Q: What does SCAN give for B2TaNbO8 [No. 119]?
A: The me* is 4.45 m0.

Q: What does PBE+D3(BJ) give for Sr6AlInN6 [P-6]?
A: The me* is 0.19 m0.